crystal; theory; calculated band gap [eV]; lab value
barite-type BaCrO4; PBEsol; 2.88; band gap = 2.63 eV